DFT results

Compound, Space group, Method, Enthalpy of formation [eV atom⁻¹]
Li3FeSi2O7, P63, r2SCAN, -2.52
LuAP (LuAlO3), -, HSE06, -3.43